First-principles data

rhombohedral F6GeK2Mn (R-3), -1% biaxial strain in the (0001) plane by DFT-HSE06 => highest spin magnetic moment among all atomic sites 4.632 μB, strain energy 1.103 meV per atom, average in-plane normal stress (+ tensile, − compressive) -0.944 GPa
rhombohedral O2SeY4 (R-3m), +0.5% biaxial strain in the (11-20) plane by DFT-PBEsol => N(E) within ~0.2 eV of EF 0.543 states/eV per atom, strain energy 0.556 meV per atom, average in-plane normal stress (+ tensile, − compressive) 0.952 GPa